Computed values

Q: What does r²SCAN give for Ba4Nb2TcO12 [R3m]?
A: The ab-plane hole mass is 5.8 m₀.

Q: What does r2SCAN+U give for Bi3Cr4LaO12 [Pm]?
A: The m* of holes at 3° from the c-axis is 1.3 m₀, the hole effective mass mh* at 3° from the (100) normal is 1.9 m₀ and the hole effective mass along b is 4.1 m₀.

Q: What does r2SCAN+rVV10 give for C13H10N2O6S [P-1]?
A: The m*h (15° off [1−10]) is 26 m₀ and the m* of holes at 17° from the c-axis is 36 m₀.

Task: estimate the r2SCAN+rVV10 result for K3Sc3Se8Zr [R-3m].
Answer: ab-plane hole mass 0.38 m₀ and hole eff. mass (c direction) 7.7 m₀

Task: estimate the r2SCAN+rVV10 result for BaS2Sr [P4/nmm].
Answer: ab-plane hole mass 0.84 m₀ and hole eff. mass (c direction) 1.2 m₀

Q: What does r2SCAN+rVV10 give for C10H6N8 [P21/c]?
A: The hole effective mass along b is 4.3 m₀ and the hole effective mass mh* at 18° from the (100) normal is 47 m₀.

Task: estimate the r2SCAN+rVV10 result for Br2Cl2Cs2Cu [Cmce].
Answer: hole eff. mass (c direction) 1.9 m₀, hole effective mass along b 1.9 m₀ and hole effective mass along the a axis 28 m₀

Task: estimate the r2SCAN+rVV10 result for CeHBrCl [P63mc].
Answer: ab-plane hole mass 20 m₀

Task: estimate the r2SCAN+rVV10 result for CaSrTe2 [P63/mmc].
Answer: ab-plane hole mass 2.4 m₀ and hole eff. mass (c direction) 0.17 m₀

Task: estimate the r2SCAN+rVV10 result for C10H8MnN6O4S2 [P-1].
Answer: m* of holes at 7° from the c-axis 11 m₀, hole effective mass mh* at 20° from the (100) normal 28 m₀ and hole effective mass at 8° from the normal to the ac plane 44 m₀

Q: What does r2SCAN+U give for LiMo2O12Y5 [Cm]?
A: The valence-band hole effective mass at an angle of 19° to a is 38 m₀.

Task: estimate the r2SCAN+rVV10 result for ClOTl3 [P63/mmc].
Answer: ab-plane hole mass 0.39 m₀ and hole eff. mass (c direction) 1.1 m₀

Q: What does r2SCAN+U+rVV10 give for CsKTi2Br8 [P-1]?
A: The m*h (10° off [11−1]) is 6.8 m₀, the m*h (29° off [111]) is 9.3 m₀ and the m*h (25° off [1−11]) is 19 m₀.

Q: What does r2SCAN+rVV10 give for Sr2MgBiP [Cmc21]?
A: The hole effective mass along the a axis is 0.18 m₀, the hole effective mass along b is 0.64 m₀ and the hole eff. mass (c direction) is 1.1 m₀.

Q: What does r2SCAN+U+rVV10 give for F6HfMn [C2/m]?
A: The m*h (∥ [10−1]) is 0.90 m₀ and the m*h (∥ [101]) is 3.7 m₀.

Q: What does r²SCAN give for La2Li3NpS6 [C2/m]?
A: The m*h (7° off [10−1]) is 11 m₀, the hole effective mass along b is 17 m₀ and the m*h (12° off [101]) is 23 m₀.

Q: What does r2SCAN+rVV10 give for C14H9CuN6S [P-1]?
A: The valence-band hole effective mass at an angle of 4° to a is 1.7 m₀ and the hole effective mass at 7° from the normal to the ac plane is 12 m₀.

Q: What does r2SCAN+rVV10 give for C4H6O6Zn [P21/c]?
A: The m* of holes at 12° from the c-axis is 2.7 m₀ and the hole effective mass mh* at 12° from the (100) normal is 4.1 m₀.

Q: What does r²SCAN give for Am2B3Na3O9 [Amm2]?
A: The hole effective mass along b is 4.2 m₀, the hole eff. mass (c direction) is 8.6 m₀ and the hole effective mass along the a axis is 34 m₀.

Task: estimate the r2SCAN+rVV10 result for Br7InNa2Pb2 [Imm2].
Answer: hole eff. mass (c direction) 0.19 m₀ and hole effective mass along the a axis 0.27 m₀

Task: estimate the r2SCAN+rVV10 result for Ca2Cl6LiNa [R3].
Answer: ab-plane hole mass 7.2 m₀ and hole eff. mass (c direction) 2.8 m₀

Task: estimate the r²SCAN result for BiRuS [P21/c].
Answer: valence-band hole effective mass at an angle of 9° to a 0.51 m₀, hole effective mass along b 0.76 m₀ and effective mass of holes at 9° to the ab-plane normal 1.4 m₀

Q: What does r²SCAN give for BaCa2H14Ti2 [I4/mmm]?
A: The ab-plane hole mass is 0.97 m₀.

Task: estimate the r2SCAN+rVV10 result for CrHfSe4Tl [P2/m].
Answer: valence-band hole effective mass at an angle of 3° to a 0.23 m₀, hole effective mass along b 0.63 m₀ and effective mass of holes at 3° to the ab-plane normal 8.3 m₀